r2SCAN gives monoclinic Pt3Fe4Mn in Pm, #6 (+2% biaxial strain in the (001) plane) a DOS near E_F (about ±0.4 eV) of 0.687 states/eV per atom and a spin polarisation near the Fermi level of 0.65 %.
PBEsol predicts that InCr4NiSe8 in F-43m (remark: doubtful) has a DOS near E_F (about ±0.4 eV) of 0.411 states/eV per atom, a spin polarisation near the Fermi level of 67.52 % and a highest spin moment of any atom of 2.838 μB.
rVV10 predicts that monoclinic VZrHfTe6 in Cm, #8 (spins alternating (110) planes) has a DOS near E_F (about ±0.4 eV) of 0.558 states/eV per atom and a highest spin moment of any atom of 1.625 μB.
r2SCAN predicts that orthorhombic HgCaGe in Pnma, #62 has a DOS near E_F (about ±0.4 eV) of 0.228 states/eV per atom and a structural energy difference relative to the P63/mmc form of 6.15 meV atom⁻¹.
LDA predicts that tetragonal NiHf4As in P4/mcc, #124 has a DOS near E_F (about ±0.4 eV) of 0.883 states/eV per atom.
HSE06 predicts that cubic ZnAl3Au2 in Pn-3m, #224 (remark: doubtful) has a DOS near E_F (about ±0.4 eV) of 0.316 states/eV per atom.
r²SCAN-L predicts that monoclinic Zr3O5 in C2/c, #15 (remark: doubtful: the average over energy may be far from the value at the Fermi level itself, and can even change the other way) has a DOS near E_F (about ±0.4 eV) of 0.285 states/eV per atom.
r2SCAN predicts that monoclinic Cu2HgCdMg4Se8 in Pm, #6 has a DOS near E_F (about ±0.4 eV) of 0.447 states/eV per atom.
rev-vdW-DF2 predicts that trigonal Pt3NbS4Se4 in P3m1, #156 (at 1 GPa) has a DOS near E_F (about ±0.4 eV) of 0.329 states/eV per atom.
PBEsol predicts that spinel Rh2CuSe4 has a DOS near E_F (about ±0.4 eV) of 0.440 states/eV per atom.
PBEsol predicts that tetragonal Bi8CoZnRh2 in I4/mmm, #139 has a DOS near E_F (about ±0.4 eV) of 0.529 states/eV per atom.
r2SCAN gives cubic MoCu6O8 in Pm-3, #200 a DOS near E_F (about ±0.4 eV) of 0.734 states/eV per atom.
LDA gives orthorhombic ordered Mo2Si0.5Ge0.5 in Pmc2_1, #26 a DOS near E_F (about ±0.4 eV) of 0.818 states/eV per atom.
rev-vdW-DF2 gives trigonal ordered TiSe1.2Te0.8 in P-3m1, #164 a DOS near E_F (about ±0.4 eV) of 0.482 states/eV per atom.
r2SCAN gives NbWCo10 in P312 (at 4.5 GPa) a DOS near E_F (about ±0.4 eV) of 0.999 states/eV per atom, a spin polarisation near the Fermi level of -55.70 % and a highest spin moment of any atom of 1.604 μB.
r2SCAN predicts that monoclinic Pd2Ti2SiGe in P2_1/m, #11 (at 8 GPa) (remark: doubtful: the average over energy may be far from the value at the Fermi level itself, and can even change the other way) has a DOS near E_F (about ±0.4 eV) of 0.375 states/eV per atom.